Relaxed structures from a DFT study of Al substituting for Si at the coincidence interface of C54 TiSi2(001) with two sheets of graphene

They can include metastable forms and reference structures, such as a clean host or a free molecule. Learned potentials proposed many of the starting structures, and made any amorphous part.

A periodic cell (AlSi63Ti32), relaxed in r2SCAN+rVV10:
96
Lattice="9.5415 0 0 4.7707 8.214 8.507 4.7707 -8.214 8.507" pbc="T T T"
Ti 2.379 0 0
Si 3.57 -0.717 2.13
Si 8.344 -0.714 2.118
Si 5.958 0.72 2.126
Si 10.727 0.723 2.123
Ti 3.573 2.055 2.129
Si 4.773 -2.777 4.244
Si 9.533 -2.76 4.231
Si 7.151 -1.335 4.24
Ti 9.536 0.007 4.25
Si 9.536 2.774 4.25
Si 11.907 -1.376 4.268
Ti 4.765 0 4.254
Si 7.155 1.337 4.252
Si 11.922 1.33 4.251
Si 4.766 2.772 4.257
Ti 7.157 4.111 4.258
Ti 11.922 4.108 4.258
Ti 5.961 -6.158 6.377
Si 8.382 -4.803 6.389
Si 13.085 -4.802 6.367
Si 5.961 -3.389 6.379
Al 10.731 -3.412 6.379
Ti 3.607 -2.035 6.383
Ti 8.316 -2.035 6.371
Si 5.963 -0.718 6.378
Si 10.734 -0.703 6.378
Si 8.349 0.724 6.379
Si 13.115 0.723 6.379
Ti 5.961 2.052 6.377
Ti 10.732 2.051 6.377
Si 3.577 3.388 6.379
Si 8.349 3.388 6.377
Si 5.961 4.825 6.379
Si 10.732 4.824 6.379
Ti 3.576 6.156 6.378
Ti 8.346 6.156 6.377
Ti 11.921 -8.205 8.502
Si 9.532 -6.885 8.513
Si 14.307 -6.878 8.5
Si 7.154 -5.442 8.504
Si 11.902 -5.42 8.489
Ti 14.31 -4.11 8.506
Si 7.152 -2.777 8.512
Si 11.934 -2.759 8.525
Si 9.556 -1.376 8.489
Si 14.312 -1.334 8.517
Ti 7.159 0.001 8.506
Ti 11.929 0.007 8.51
Si 4.771 1.337 8.504
Si 9.545 1.33 8.505
Si 7.155 2.772 8.5
Si 11.927 2.774 8.508
Ti 4.767 4.111 8.502
Ti 9.543 4.108 8.501
Si 7.155 5.44 8.499
Si 11.924 5.443 8.502
Si 9.534 6.879 8.505
Si 14.306 6.885 8.501
Ti 9.516 -4.119 8.564
Ti 13.112 -6.158 10.625
Si 10.737 -4.823 10.648
Si 15.503 -4.826 10.633
Si 13.116 -3.384 10.633
Ti 10.732 -2.051 10.643
Ti 15.503 -2.053 10.637
Si 8.355 -0.716 10.626
Si 13.123 -0.714 10.638
Si 5.964 0.72 10.633
Si 10.736 0.723 10.635
Ti 8.35 2.055 10.625
Ti 13.123 2.056 10.636
Si 5.959 3.391 10.616
Si 10.735 3.388 10.63
Si 8.354 4.832 10.614
Si 13.118 4.829 10.632
Ti 5.962 6.163 10.618
Ti 10.732 6.161 10.624
Si 8.339 -3.382 10.651
Ti 7.178 4.095 12.702
Si 9.54 -2.775 12.764
Si 14.313 -2.771 12.761
Si 7.158 -1.335 12.76
Si 11.927 -1.33 12.763
Ti 9.545 0.001 12.759
Ti 14.315 0.009 12.765
Si 7.164 1.329 12.75
Si 11.93 1.336 12.762
Si 9.538 2.772 12.76
Si 14.331 2.795 12.775
Ti 11.926 4.104 12.761
Si 10.733 -0.718 14.885
Si 15.505 -0.737 14.885
Si 8.349 0.719 14.882
Si 13.113 0.719 14.89
Ti 15.503 1.993 14.884

A periodic cell (AlC48Si41Ti21), relaxed in r2SCAN+rVV10 with the first 33 atoms held:
111
Lattice="7.103 4.1253 0 -7.1453 4.1253 0 0.7723 -0.3913 22.6461" pbc="T T T"
C 6.3 3.184 16.144
C 0.373 1.12 16.191
C 2.747 1.121 16.25
C -0.817 1.809 16.179
C 1.558 1.809 16.234
C 3.932 1.809 16.219
C -0.826 3.184 16.191
C 1.55 3.184 16.238
C 3.924 3.184 16.204
C -2.015 3.872 16.206
C 0.36 3.873 16.208
C 2.735 3.872 16.236
C 5.109 3.873 16.162
C 7.485 3.872 16.178
C -2.023 5.246 16.186
C 0.351 5.247 16.192
C 5.1 5.247 16.18
C -0.837 5.934 16.155
C 1.536 5.935 16.239
C 3.912 5.934 16.238
C 1.527 7.309 16.238
C -3.199 3.184 16.254
C -4.39 3.873 16.267
C 2.726 5.246 16.253
Ti 2.7 6.632 19.547
Si 2.602 1.173 19.602
Ti 0.351 2.51 19.553
Ti 5.094 2.506 19.554
Si -1.908 3.836 19.601
Si 2.838 3.839 19.601
Si 7.571 3.85 19.591
Si 0.211 5.307 19.597
Si 4.976 5.291 19.595
Ti 0.768 0.833 1.181
Si -1.574 2.213 1.191
Si 3.174 2.216 1.188
Si -4.034 3.576 1.184
Si 0.714 3.579 1.19
Si 5.47 3.575 1.191
Ti -1.628 4.958 1.188
Ti 3.122 4.96 1.184
Si 0.776 6.342 1.185
Si -0.449 1.501 3.312
Ti -2.804 2.895 3.3
Ti 1.945 2.904 3.307
Si -5.153 4.295 3.303
Si -0.407 4.294 3.317
Si 4.343 4.288 3.307
Si -2.851 5.622 3.312
Si 1.896 5.63 3.304
Ti -0.45 7.018 3.315
Si 1.922 1.515 5.422
Ti -0.443 2.889 5.431
Ti 4.318 2.9 5.422
Si -2.767 4.277 5.433
Si 1.941 4.312 5.446
Si 6.698 4.281 5.449
Si 4.28 5.613 5.434
Ti 1.92 7.023 5.423
Si -0.476 5.63 5.47
Si -3.94 2.296 7.529
Si 3.087 3.539 7.529
Si -6.274 3.703 7.529
Si -1.706 6.288 7.545
Si 0.76 2.255 7.554
Si -1.639 3.487 7.6
Ti 5.504 4.914 7.602
Ti -3.985 4.988 7.568
Ti 0.723 4.996 7.631
Si -0.265 6.902 9.359
Si 0.645 3.475 9.627
Al 2.987 5.024 9.589
Si 3.23 2.328 9.705
Si -4.151 3.581 9.691
Ti -1.747 4.863 9.719
Ti 0.831 0.947 9.759
Si -1.633 2.192 9.778
Ti 5.152 3.877 10.804
C -1.928 5.129 12.732
C -1.935 6.514 12.716
C 0.48 1.021 12.818
C -0.734 4.449 12.798
C 6.39 4.453 12.775
C -0.741 7.2 12.754
C -1.914 2.398 12.925
C 0.465 2.392 12.9
C 2.832 2.387 12.945
C -0.729 3.079 12.886
C 4.018 3.079 12.853
C -3.109 4.45 12.892
C -5.483 4.453 12.91
C 4.01 4.454 12.943
C -4.3 5.144 12.939
C 0.454 5.141 12.886
C 5.197 5.143 12.878
C 0.451 6.511 12.86
C -3.101 3.081 12.998
C 1.648 3.077 12.983
C 1.636 4.455 13.013
C 1.625 7.2 12.975
C 2.818 5.146 13.056
C 2.813 6.517 13.066
Si 1.553 1.841 21.711
Si -0.86 3.17 21.712
Si 3.887 3.171 21.711
Ti -3.228 4.568 21.664
Ti 1.522 4.568 21.663
Ti 6.272 4.567 21.674
Si -0.845 5.963 21.711
Si 3.907 5.96 21.703
Si 1.491 7.3 21.702

A periodic cell (AlC48Si41Ti21), relaxed in r2SCAN+rVV10 with the first 33 atoms held:
111
Lattice="7.103 4.1253 0 -7.1453 4.1253 0 0.7723 -0.3913 22.6461" pbc="T T T"
C 6.3 3.184 16.144
C 0.373 1.12 16.191
C 2.747 1.121 16.25
C -0.817 1.809 16.179
C 1.558 1.809 16.234
C 3.932 1.809 16.219
C -0.826 3.184 16.191
C 1.55 3.184 16.238
C 3.924 3.184 16.204
C -2.015 3.872 16.206
C 0.36 3.873 16.208
C 2.735 3.872 16.236
C 5.109 3.873 16.162
C 7.485 3.872 16.178
C -2.023 5.246 16.186
C 0.351 5.247 16.192
C 5.1 5.247 16.18
C -0.837 5.934 16.155
C 1.536 5.935 16.239
C 3.912 5.934 16.238
C 1.527 7.309 16.238
C -3.199 3.184 16.254
C -4.39 3.873 16.267
C 2.726 5.246 16.253
Ti 2.7 6.632 19.547
Si 2.602 1.173 19.602
Ti 0.351 2.51 19.553
Ti 5.094 2.506 19.554
Si -1.908 3.836 19.601
Si 2.838 3.839 19.601
Si 7.571 3.85 19.591
Si 0.211 5.307 19.597
Si 4.976 5.291 19.595
Ti 0.771 0.835 1.176
Si -1.569 2.213 1.187
Si 3.178 2.215 1.191
Si -4.03 3.576 1.18
Si 0.719 3.579 1.187
Si 5.47 3.575 1.192
Ti -1.626 4.958 1.187
Ti 3.127 4.959 1.186
Si 0.777 6.344 1.183
Si -0.447 1.498 3.305
Ti -2.799 2.891 3.294
Ti 1.951 2.915 3.309
Si -5.151 4.297 3.293
Si -0.402 4.295 3.315
Si 4.351 4.296 3.318
Si -2.843 5.617 3.317
Si 1.9 5.634 3.303
Ti -0.446 7.018 3.316
Si 1.905 1.514 5.401
Ti -0.429 2.888 5.419
Ti 4.312 2.893 5.422
Si -2.787 4.242 5.433
Si 4.286 5.619 5.449
Ti 1.911 7.038 5.397
Si 1.961 4.345 5.477
Si 6.701 4.277 5.452
Si -0.457 5.623 5.469
Si 3.061 3.48 7.53
Si -6.255 3.673 7.544
Ti -3.995 5.023 7.536
Si -1.702 6.258 7.519
Si 0.767 2.236 7.55
Al -3.928 2.327 7.611
Si -1.604 3.494 7.565
Ti 5.518 4.868 7.616
Ti 0.701 4.959 7.675
Si -0.335 6.916 9.359
Si 3.02 4.885 9.474
Si 0.587 3.421 9.638
Si -1.688 2.198 9.75
Ti -1.763 4.847 9.688
Ti 0.734 0.937 9.769
Si 3.149 2.173 9.76
Si -4.175 3.804 9.788
Ti 5.019 3.877 10.775
C 6.299 4.464 12.742
C -2.028 6.524 12.74
C 0.39 1.031 12.817
C -0.829 4.46 12.81
C -2.023 5.141 12.787
C 5.103 5.156 12.849
C -0.835 7.211 12.751
C -2.007 2.409 12.926
C 0.372 2.402 12.894
C -0.822 3.089 12.883
C 3.923 3.09 12.864
C 3.917 4.466 12.933
C 0.361 5.153 12.874
C 0.358 6.522 12.857
C 2.739 2.398 12.978
C -3.193 3.091 13.033
C 1.554 3.089 12.984
C -5.576 4.464 12.951
C -3.201 4.463 12.967
C 1.544 4.466 12.995
C -4.393 5.154 13.009
C 2.725 5.156 13.044
C 1.532 7.211 12.989
C 2.72 6.527 13.075
Si 1.553 1.843 21.709
Si -0.858 3.171 21.71
Si 3.888 3.172 21.712
Ti -3.226 4.569 21.663
Ti 1.523 4.57 21.661
Ti 6.273 4.567 21.673
Si -0.843 5.966 21.711
Si 3.908 5.96 21.703
Si 1.492 7.3 21.701

A periodic cell (AlC48Si41Ti21), relaxed in r2SCAN+rVV10 with the first 33 atoms held:
111
Lattice="7.103 4.1253 0 -7.1453 4.1253 0 0.7723 -0.3913 22.6461" pbc="T T T"
C 6.3 3.184 16.144
C 0.373 1.12 16.191
C 2.747 1.121 16.25
C -0.817 1.809 16.179
C 1.558 1.809 16.234
C 3.932 1.809 16.219
C -0.826 3.184 16.191
C 1.55 3.184 16.238
C 3.924 3.184 16.204
C -2.015 3.872 16.206
C 0.36 3.873 16.208
C 2.735 3.872 16.236
C 5.109 3.873 16.162
C 7.485 3.872 16.178
C -2.023 5.246 16.186
C 0.351 5.247 16.192
C 5.1 5.247 16.18
C -0.837 5.934 16.155
C 1.536 5.935 16.239
C 3.912 5.934 16.238
C 1.527 7.309 16.238
C -3.199 3.184 16.254
C -4.39 3.873 16.267
C 2.726 5.246 16.253
Ti 2.7 6.632 19.547
Si 2.602 1.173 19.602
Ti 0.351 2.51 19.553
Ti 5.094 2.506 19.554
Si -1.908 3.836 19.601
Si 2.838 3.839 19.601
Si 7.571 3.85 19.591
Si 0.211 5.307 19.597
Si 4.976 5.291 19.595
Ti 0.772 0.832 1.183
Si -1.573 2.212 1.191
Si 3.175 2.213 1.187
Si -4.032 3.576 1.19
Si 0.714 3.578 1.189
Si 5.474 3.573 1.191
Ti -1.625 4.955 1.185
Ti 3.124 4.959 1.189
Si 0.782 6.341 1.189
Si -0.446 1.499 3.313
Ti -2.802 2.883 3.305
Ti 1.947 2.906 3.304
Si -5.154 4.297 3.312
Si -0.401 4.295 3.316
Si 4.347 4.284 3.306
Si -2.846 5.62 3.306
Si 1.896 5.622 3.322
Ti -0.446 7.016 3.317
Si 1.951 1.55 5.429
Ti -0.439 2.887 5.426
Ti 4.341 2.888 5.401
Si -2.748 4.276 5.415
Ti 1.937 7.03 5.431
Si 1.948 4.305 5.471
Si 6.703 4.281 5.451
Si -0.463 5.634 5.477
Si 4.274 5.578 5.463
Si -3.896 2.326 7.535
Si 0.77 2.252 7.536
Si -6.272 3.711 7.525
Ti -3.971 4.934 7.539
Si -1.623 3.508 7.592
Al 3.108 3.514 7.634
Ti 5.541 4.947 7.627
Si -1.728 6.307 7.556
Ti 0.72 5.029 7.663
Si -0.282 6.939 9.367
Si 3.068 5.148 9.523
Si 0.717 3.467 9.611
Ti -1.657 4.86 9.732
Ti 0.817 0.954 9.752
Si 3.233 2.073 9.785
Si -1.556 2.262 9.759
Si -4.104 3.682 9.753
Ti 5.024 3.921 10.715
C 6.315 4.493 12.703
C -2.006 5.171 12.745
C -2.012 6.554 12.696
C -0.819 7.24 12.713
C 0.406 1.06 12.793
C 3.94 3.12 12.835
C -0.811 4.489 12.779
C 5.118 5.184 12.812
C 0.374 6.552 12.84
C -1.991 2.437 12.897
C 0.389 2.431 12.883
C -0.805 3.118 12.858
C -5.559 4.493 12.93
C -3.184 4.492 12.936
C 3.934 4.494 12.911
C 0.378 5.182 12.863
C 2.756 2.428 12.964
C -3.176 3.12 13.01
C 1.571 3.117 12.984
C 1.56 4.495 12.999
C -4.375 5.183 12.987
C 2.742 5.185 13.044
C 1.548 7.24 12.978
C 2.737 6.556 13.069
Si 1.552 1.84 21.712
Si -0.86 3.168 21.711
Si 3.888 3.171 21.712
Ti -3.228 4.566 21.665
Ti 1.522 4.569 21.662
Ti 6.272 4.565 21.674
Si -0.844 5.963 21.711
Si 3.908 5.96 21.705
Si 1.49 7.298 21.704

A periodic cell (AlC48Si41Ti21), relaxed in r2SCAN+rVV10 with the first 33 atoms held:
111
Lattice="7.103 4.1253 0 -7.1453 4.1253 0 0.7723 -0.3913 22.6461" pbc="T T T"
C 6.3 3.184 16.144
C 0.373 1.12 16.191
C 2.747 1.121 16.25
C -0.817 1.809 16.179
C 1.558 1.809 16.234
C 3.932 1.809 16.219
C -0.826 3.184 16.191
C 1.55 3.184 16.238
C 3.924 3.184 16.204
C -2.015 3.872 16.206
C 0.36 3.873 16.208
C 2.735 3.872 16.236
C 5.109 3.873 16.162
C 7.485 3.872 16.178
C -2.023 5.246 16.186
C 0.351 5.247 16.192
C 5.1 5.247 16.18
C -0.837 5.934 16.155
C 1.536 5.935 16.239
C 3.912 5.934 16.238
C 1.527 7.309 16.238
C -3.199 3.184 16.254
C -4.39 3.873 16.267
C 2.726 5.246 16.253
Ti 2.7 6.632 19.547
Si 2.602 1.173 19.602
Ti 0.351 2.51 19.553
Ti 5.094 2.506 19.554
Si -1.908 3.836 19.601
Si 2.838 3.839 19.601
Si 7.571 3.85 19.591
Si 0.211 5.307 19.597
Si 4.976 5.291 19.595
Ti 0.771 0.833 1.183
Si -1.572 2.214 1.19
Si 3.176 2.215 1.187
Si -4.031 3.577 1.186
Si 0.716 3.581 1.187
Si 5.472 3.575 1.192
Ti -1.626 4.958 1.189
Ti 3.125 4.96 1.188
Si 0.779 6.342 1.187
Si -0.45 1.498 3.311
Ti -2.801 2.89 3.3
Ti 1.945 2.902 3.303
Si -5.148 4.295 3.308
Si -0.404 4.293 3.313
Si 4.346 4.284 3.312
Si -2.852 5.625 3.313
Si 1.897 5.629 3.309
Ti -0.448 7.019 3.316
Si 1.898 1.523 5.425
Ti -0.437 2.892 5.426
Ti 4.319 2.896 5.436
Si -2.754 4.279 5.418
Si 1.961 4.303 5.447
Si 4.277 5.611 5.447
Ti 1.919 7.023 5.431
Si 6.689 4.285 5.452
Si -0.463 5.629 5.464
Si -3.888 2.391 7.526
Si 3.049 3.445 7.55
Si -6.294 3.703 7.524
Ti -3.972 4.983 7.53
Si -1.676 6.282 7.547
Si 0.734 2.255 7.574
Si -1.596 3.522 7.606
Ti 5.477 4.933 7.625
Ti 0.766 5.024 7.602
Si 3.141 5.019 9.357
Si -0.218 6.848 9.39
Ti 0.795 0.883 9.749
Si -4.115 3.728 9.742
Ti -1.76 4.902 9.731
Si 3.172 2.144 9.766
Si -1.45 2.283 9.768
Al 0.872 3.553 9.75
Ti 5.09 3.892 10.714
C 6.34 4.476 12.717
C -1.988 6.536 12.689
C -0.795 7.223 12.728
C 0.428 1.043 12.824
C 3.962 3.103 12.814
C -0.789 4.472 12.819
C -1.983 5.153 12.755
C 5.141 5.169 12.8
C -1.968 2.42 12.904
C 0.411 2.413 12.916
C -0.783 3.101 12.897
C -5.537 4.477 12.943
C -3.162 4.474 12.931
C 3.956 4.478 12.883
C 0.399 5.165 12.887
C 0.395 6.535 12.859
C 2.781 2.411 12.958
C -3.153 3.103 13.002
C 1.595 3.1 12.993
C 1.585 4.478 12.997
C -4.352 5.167 12.983
C 2.767 5.168 13.018
C 1.571 7.223 12.981
C 2.761 6.539 13.05
Si 1.553 1.841 21.712
Si -0.86 3.17 21.712
Si 3.888 3.172 21.712
Ti -3.228 4.567 21.664
Ti 1.523 4.57 21.663
Ti 6.273 4.567 21.674
Si -0.843 5.964 21.712
Si 3.909 5.961 21.704
Si 1.49 7.3 21.703

A periodic cell (AlC48Si41Ti21), relaxed in r2SCAN+rVV10 with the first 33 atoms held:
111
Lattice="7.103 4.1253 0 -7.1453 4.1253 0 0.7723 -0.3913 22.6461" pbc="T T T"
C 6.3 3.184 16.144
C 0.373 1.12 16.191
C 2.747 1.121 16.25
C -0.817 1.809 16.179
C 1.558 1.809 16.234
C 3.932 1.809 16.219
C -0.826 3.184 16.191
C 1.55 3.184 16.238
C 3.924 3.184 16.204
C -2.015 3.872 16.206
C 0.36 3.873 16.208
C 2.735 3.872 16.236
C 5.109 3.873 16.162
C 7.485 3.872 16.178
C -2.023 5.246 16.186
C 0.351 5.247 16.192
C 5.1 5.247 16.18
C -0.837 5.934 16.155
C 1.536 5.935 16.239
C 3.912 5.934 16.238
C 1.527 7.309 16.238
C -3.199 3.184 16.254
C -4.39 3.873 16.267
C 2.726 5.246 16.253
Ti 2.7 6.632 19.547
Si 2.602 1.173 19.602
Ti 0.351 2.51 19.553
Ti 5.094 2.506 19.554
Si -1.908 3.836 19.601
Si 2.838 3.839 19.601
Si 7.571 3.85 19.591
Si 0.211 5.307 19.597
Si 4.976 5.291 19.595
Ti 0.77 0.834 1.182
Si -1.573 2.214 1.192
Si 3.176 2.215 1.186
Si -4.032 3.575 1.184
Si 0.715 3.58 1.189
Si 5.474 3.576 1.193
Ti -1.626 4.958 1.187
Ti 3.124 4.959 1.185
Si 0.776 6.344 1.186
Si -0.446 1.503 3.314
Ti -2.802 2.894 3.302
Ti 1.946 2.905 3.302
Si -5.149 4.297 3.301
Si -0.405 4.295 3.317
Si 4.345 4.284 3.305
Si -2.848 5.624 3.311
Si 1.897 5.631 3.302
Ti -0.447 7.019 3.322
Si 1.917 1.514 5.418
Ti -0.444 2.894 5.429
Ti 4.332 2.897 5.426
Si -2.765 4.282 5.426
Si 1.949 4.315 5.438
Si 4.288 5.608 5.434
Ti 1.915 7.022 5.417
Si 6.705 4.286 5.459
Si -0.47 5.626 5.479
Si 0.755 2.262 7.545
Si -3.892 2.351 7.487
Si 3.055 3.446 7.495
Si -6.262 3.706 7.549
Ti -3.986 4.982 7.55
Si -1.642 3.517 7.613
Ti 5.5 4.93 7.62
Ti 0.754 4.996 7.643
Si -1.675 6.303 7.567
Si 3.094 4.933 9.349
Si -0.185 6.907 9.439
Si 0.613 3.483 9.623
Si 3.179 2.181 9.73
Ti -1.702 4.918 9.732
Ti 0.747 0.987 9.756
Si -1.618 2.268 9.784
Al -4.217 3.473 9.781
Ti 5.06 3.901 10.732
C 6.307 4.488 12.743
C -2.014 5.165 12.728
C -2.019 6.549 12.69
C -0.826 7.235 12.742
C 0.396 1.055 12.828
C 3.932 3.115 12.82
C -0.819 4.484 12.78
C 5.11 5.18 12.83
C -1.999 2.432 12.909
C 0.38 2.426 12.896
C 2.748 2.423 12.946
C -0.814 3.114 12.869
C -5.568 4.489 12.949
C -3.193 4.487 12.918
C 3.924 4.489 12.905
C 0.369 5.177 12.87
C 0.364 6.547 12.869
C -3.184 3.116 13.007
C 1.563 3.113 12.973
C 1.552 4.49 12.988
C -4.383 5.18 12.977
C 2.734 5.18 13.034
C 1.539 7.235 12.998
C 2.73 6.551 13.069
Si 1.553 1.841 21.711
Si -0.86 3.17 21.712
Si 3.888 3.172 21.711
Ti -3.227 4.568 21.663
Ti 1.522 4.569 21.663
Ti 6.272 4.567 21.675
Si -0.844 5.964 21.711
Si 3.908 5.961 21.703
Si 1.492 7.301 21.702

A periodic cell (AlC48Si41Ti21), relaxed in r2SCAN+rVV10 with the first 33 atoms held:
111
Lattice="7.103 4.1253 0 -7.1453 4.1253 0 0.7723 -0.3913 22.6461" pbc="T T T"
C 6.3 3.184 16.144
C 0.373 1.12 16.191
C 2.747 1.121 16.25
C -0.817 1.809 16.179
C 1.558 1.809 16.234
C 3.932 1.809 16.219
C -0.826 3.184 16.191
C 1.55 3.184 16.238
C 3.924 3.184 16.204
C -2.015 3.872 16.206
C 0.36 3.873 16.208
C 2.735 3.872 16.236
C 5.109 3.873 16.162
C 7.485 3.872 16.178
C -2.023 5.246 16.186
C 0.351 5.247 16.192
C 5.1 5.247 16.18
C -0.837 5.934 16.155
C 1.536 5.935 16.239
C 3.912 5.934 16.238
C 1.527 7.309 16.238
C -3.199 3.184 16.254
C -4.39 3.873 16.267
C 2.726 5.246 16.253
Ti 2.7 6.632 19.547
Si 2.602 1.173 19.602
Ti 0.351 2.51 19.553
Ti 5.094 2.506 19.554
Si -1.908 3.836 19.601
Si 2.838 3.839 19.601
Si 7.571 3.85 19.591
Si 0.211 5.307 19.597
Si 4.976 5.291 19.595
Ti 0.775 0.835 1.182
Si -1.57 2.216 1.189
Si 3.179 2.216 1.185
Si -4.027 3.577 1.185
Si 0.719 3.582 1.184
Si 5.473 3.577 1.193
Ti -1.623 4.961 1.184
Ti 3.126 4.962 1.189
Si 0.781 6.347 1.186
Si -0.444 1.504 3.304
Ti -2.797 2.894 3.302
Ti 1.949 2.911 3.298
Si -5.145 4.291 3.306
Si -0.399 4.301 3.309
Si 4.35 4.295 3.31
Si -2.845 5.624 3.307
Si 1.899 5.638 3.311
Ti -0.444 7.02 3.317
Si 1.91 1.523 5.401
Ti -0.436 2.894 5.415
Ti 4.332 2.9 5.416
Si -2.749 4.282 5.42
Si 1.967 4.32 5.448
Si 6.696 4.289 5.446
Ti 1.942 7.031 5.444
Si -0.441 5.626 5.47
Si 4.276 5.622 5.459
Si 3.052 3.421 7.489
Si -6.305 3.714 7.516
Ti -4.006 4.974 7.523
Si -1.69 6.275 7.523
Si 0.739 2.252 7.553
Si -3.892 2.368 7.607
Si -1.601 3.527 7.582
Ti 5.483 4.902 7.603
Ti 0.774 4.992 7.669
Si 3.014 4.86 9.355
Si -0.257 6.908 9.36
Si 0.444 3.436 9.627
Ti -1.754 4.958 9.699
Ti 0.76 0.931 9.76
Si 3.112 2.136 9.751
Al -1.926 2.246 9.839
Si -4.127 3.79 9.788
Ti 4.986 3.753 10.729
C 6.274 4.413 12.664
C 5.073 5.107 12.74
C -2.054 6.471 12.729
C -0.862 7.16 12.723
C 0.364 0.981 12.764
C 3.897 3.039 12.845
C -2.048 5.091 12.828
C -2.035 2.36 12.871
C 0.347 2.351 12.878
C -0.847 3.039 12.883
C -5.603 4.415 12.922
C -0.854 4.411 12.863
C 3.891 4.415 12.871
C 0.333 5.104 12.911
C 0.33 6.473 12.86
C 2.714 2.349 12.982
C -3.219 3.04 13.015
C 1.528 3.037 12.989
C -3.228 4.413 12.989
C 1.519 4.415 13.003
C -4.42 5.104 13.012
C 2.7 5.105 13.011
C 2.694 6.476 13.047
C 1.506 7.161 12.97
Si 1.554 1.842 21.711
Si -0.857 3.172 21.71
Si 3.889 3.174 21.711
Ti -3.226 4.569 21.664
Ti 1.524 4.573 21.661
Ti 6.274 4.568 21.673
Si -0.841 5.968 21.71
Si 3.91 5.962 21.704
Si 1.491 7.303 21.703

A periodic cell (AlC48Si41Ti21), relaxed in r2SCAN+rVV10 with the first 33 atoms held:
111
Lattice="7.103 4.1253 0 -7.1453 4.1253 0 0.7723 -0.3913 22.6461" pbc="T T T"
C 6.3 3.184 16.144
C 0.373 1.12 16.191
C 2.747 1.121 16.25
C -0.817 1.809 16.179
C 1.558 1.809 16.234
C 3.932 1.809 16.219
C -0.826 3.184 16.191
C 1.55 3.184 16.238
C 3.924 3.184 16.204
C -2.015 3.872 16.206
C 0.36 3.873 16.208
C 2.735 3.872 16.236
C 5.109 3.873 16.162
C 7.485 3.872 16.178
C -2.023 5.246 16.186
C 0.351 5.247 16.192
C 5.1 5.247 16.18
C -0.837 5.934 16.155
C 1.536 5.935 16.239
C 3.912 5.934 16.238
C 1.527 7.309 16.238
C -3.199 3.184 16.254
C -4.39 3.873 16.267
C 2.726 5.246 16.253
Ti 2.7 6.632 19.547
Si 2.602 1.173 19.602
Ti 0.351 2.51 19.553
Ti 5.094 2.506 19.554
Si -1.908 3.836 19.601
Si 2.838 3.839 19.601
Si 7.571 3.85 19.591
Si 0.211 5.307 19.597
Si 4.976 5.291 19.595
Ti 0.777 0.831 1.181
Si -1.568 2.212 1.186
Si 3.179 2.216 1.187
Si -4.029 3.576 1.185
Si 0.719 3.579 1.186
Si 5.477 3.574 1.195
Ti -1.623 4.961 1.183
Ti 3.127 4.959 1.192
Si 0.785 6.344 1.195
Si -0.442 1.494 3.301
Ti -2.794 2.893 3.296
Ti 1.951 2.908 3.302
Si -5.144 4.292 3.316
Si -0.4 4.3 3.304
Si 4.352 4.29 3.316
Si -2.846 5.627 3.309
Si 1.904 5.625 3.326
Ti -0.442 7.021 3.33
Si 1.919 1.518 5.412
Ti -0.458 2.895 5.379
Ti 4.336 2.902 5.431
Si -2.754 4.275 5.407
Si 4.265 5.614 5.442
Si 1.923 4.276 5.487
Si 6.71 4.308 5.481
Si -0.447 5.62 5.481
Ti 1.914 7.018 5.452
Si 3.079 3.442 7.538
Ti -3.938 4.958 7.533
Si -1.673 6.254 7.528
Al 0.745 2.226 7.58
Si -3.909 2.367 7.553
Si -1.595 3.481 7.58
Si -6.279 3.744 7.579
Ti 5.426 4.873 7.628
Ti 0.759 5.026 7.698
Si 3.083 4.988 9.379
Si -0.338 6.95 9.375
Si 3.169 2.134 9.747
Si 0.625 3.485 9.694
Ti -1.722 4.866 9.72
Si -1.549 2.22 9.752
Si -4.121 3.746 9.761
Ti 0.792 0.934 9.926
Ti 5.006 3.926 10.758
C 6.277 4.504 12.708
C -2.047 6.565 12.743
C -0.856 7.251 12.744
C 0.37 1.072 12.751
C -0.847 4.5 12.83
C -2.041 5.183 12.797
C 5.082 5.196 12.831
C -2.027 2.449 12.912
C 0.353 2.443 12.866
C -0.842 3.129 12.881
C 3.904 3.131 12.863
C -5.593 4.505 12.876
C -3.221 4.503 12.948
C 3.897 4.507 12.929
C 0.341 5.193 12.894
C 0.337 6.562 12.854
C 2.72 2.44 12.967
C -3.213 3.131 13.011
C 1.534 3.129 12.98
C 1.525 4.506 13.009
C -4.412 5.195 12.965
C 2.706 5.197 13.045
C 1.513 7.251 12.951
C 2.7 6.568 13.053
Si 1.553 1.841 21.711
Si -0.857 3.17 21.71
Si 3.889 3.174 21.712
Ti -3.226 4.568 21.664
Ti 1.524 4.571 21.663
Ti 6.274 4.566 21.673
Si -0.842 5.966 21.711
Si 3.909 5.96 21.705
Si 1.491 7.299 21.704
